DFT results

r²SCAN gives P substituting for Al at the Σ3 (111)[1-10] symmetric tilt grain boundary in CsCl-type RuAl (most stable site, one solute atom per 0.62 nm²) a d$_{min}$(P-Ru) at the P solute of 2.32 angstrom, a d$_{min}$(P-Al) at the P solute of 3.02 angstrom, a Bader charge of solute P of -0.28 e and a Voronoi cell volume of the P solute of 13.3 Å3.